First-principles data

At the PBEsol level, HfO2: monoclinic HfO2 with 1 F and 2 H added, and 1 O removed, in charge state +1, structure 4009b1 shows an E_rel (start = 0) of -0.38 eV.

At the r2SCAN level, Si: silicon with 3 Cu added and 1 Si removed, in charge state +1, structure a61171 shows an E_rel (start = 0) of -1.26 eV.

At the PBEsol level, SiC: 4H-SiC with 2 Al and 3 C added, and 2 Si removed, in charge state −1, structure 33b25c shows an E_rel (start = 0) of -0.32 eV.

According to PBEsol, Al2O3: α-Al2O3 with 1 Hf and 1 Mg added, and 3 Al removed, in charge state −1, structure 565b95 has an E_rel (start = 0) of 1.13 eV.

At the PBEsol level, SiO2: α-quartz with 1 B added, and 1 O and 1 Si removed, in charge state −1, structure 44a79a shows an E_rel (start = 0) of -3.23 eV.